Simulation summary

Task: estimate the LDA result for YVS4 (space group #2) (at 3 GPa).
Answer: calculated smallest direct gap 1.007 eV

Task: estimate the r²SCAN+rVV10 result for YScO3 (space group #11).
Answer: energy of formation -3.84 eV/atom

Task: estimate the SOGGA11-X result for BaHfSe3 (space group #167) (on the lattice of BaHfS3).
Answer: calculated smallest direct gap 2.742 eV

Task: estimate the EAM (force field) result for Ti4CuAl3 (space group #123).
Answer: shear modulus (Hill average) 26.40 GPa, Young's modulus (Hill average) 71.20 GPa, elastic constant C11 132.6 GPa, elastic constant C12 45.57 GPa, elastic constant C13 67.56 GPa and elastic constant C33 86.34 GPa

Task: estimate the PBEsol result for ScCuSi (space group #194).
Answer: elastic constant C33 123.4 GPa, elastic constant C44 78.70 GPa, Poisson's ratio (Hill average) 0.237, longitudinal speed of sound in a polycrystal 6.588 km/s, transverse speed of sound in a polycrystal 3.866 km/s and elastic Debye temperature 512.6 K

Q: What does r2SCAN give for Cd3Hg2S5 (space group #160) (-2% uniaxial strain along [0001])?
A: The volume is 25.5 Å³/atom.

Task: estimate the HSE06 result for Sc2SeS (space group #160).
Answer: density of states within about 0.4 eV of the Fermi level 0.211 states/eV per atom

Task: estimate the DD-r²SCANH+SOC result for LiRhS2 (space group #164) (+4.5% shear strain between [0001] and [1-100]).
Answer: calculated band gap 1.62 eV

Q: What does PBEsol give for Cd2PtAg (space group #123)?
A: The Drude plasma energy (mean over directions) is 7.414 eV, the Drude plasma energy (in the basal plane) is 8.194 eV, the Drude plasma energy (along c) is 5.533 eV, the resistivity times mean free path, ρλ (mean over directions) is 10.27 10⁻¹⁶ Ω m², the resistivity times mean free path, ρλ (in the basal plane) is 8.552 10⁻¹⁶ Ω m² and the resistivity times mean free path, ρλ (along c) is 17.18 10⁻¹⁶ Ω m².

Task: estimate the PBEsol+DMFT result for PdTe (space group R3m).
Answer: largest lasting moment of a d shell in the paramagnet 0.017 μB, largest instantaneous moment of a d shell 0.764 μB and mass enhancement of the quasiparticles 1.030

Task: estimate the LDA result for NbCo2Zn (space group Fm-3m) (+2.4% biaxial strain in the (001) plane).
Answer: density of states within about 0.2 eV of the Fermi level 0.882 states/eV per atom, mean Fermi velocity 2.437 10⁵ m/s and largest spin moment on one atom 0.000 μB

Task: estimate the r²SCAN+rVV10 result for GaSbOS2 (space group P4/nmm).
Answer: density of states within about 0.2 eV of the Fermi level 0.147 states/eV per atom

Q: What does mBEEF give for Mo2GaC (space group #187)?
A: The energy of formation is -0.05 eV/atom.

Q: What does N12 give for Mg2ZnC3N6 (space group #12) (at 16 GPa)?
A: The lowest optical phonon at the zone centre (negative if imaginary) is 154.6 cm⁻¹.

Q: What does PBEsol give for LaAu2AgAl2 (space group #164)?
A: The energy of formation is -0.60 eV/atom.

Q: What does r²SCAN+SOC give for Cu4HfTe4 (space group #121)?
A: The energy of formation is -0.35 eV/atom.